crystal & case & theory & remark & Fermi contact term a_iso for ⁶⁷Zn [MHz] & smallest-magnitude principal component of the zinc-67 hyperfine interaction [MHz] & principal value of A(⁶⁷Zn) with the second-largest magnitude [MHz] & principal ⁶⁷Zn HFCC (largest in magnitude) [MHz] \\
\hline
low-density amorphous structure of InGaZnO4 at 5.24 grams per cubic centimetre & Zn atom (neighbours O at 1.96, 2.05, 2.06 and 2.07 Å; nearest metal In at 3.10 Å; 2.22 Å from the defect) at an O vacancy with one H 2.5 Å away (charge 0; as H on metal; the missing O was bonded to 1 In, 1 Ga and 1 Zn; the metals nearest to the vacant site are In at 2.0 Å, Zn at 2.2 Å, In at 2.6 Å, Ga at 3.1 Å and Zn at 3.1 Å) & HSE06 on r2SCAN geometries & not checked against measurements; a learned potential made the glass; the isotropic part lacks core polarization; this form is never the stable one in HSE06 & 28.6 & 23.8 & 24.3 & 37.9 \\